First-principles data

trigonal K3LuNb2O8 in P-3m1 by B3LYP+SOC => theoretical lowest direct band-gap energy E_dir 6.316 eV
ZnAl2SnO6 in P-3m1 by HSEsol => theoretical lowest direct band-gap energy E_dir 0.571 eV
monoclinic strontium titanium trioxide (SrTiO3) in P2_1/m by HSE06 => theoretical lowest direct band-gap energy E_dir 5.936 eV [measured: SrTiO3 (cubic perovskite, Pm-3m): smallest direct gap 3.75 eV (Γ-Γ)]
tetragonal Cu2ZnZrSe4 in I-42m, +3% shear strain between [001] and [100] by GLLB-SC => theoretical lowest direct band-gap energy E_dir 1.959 eV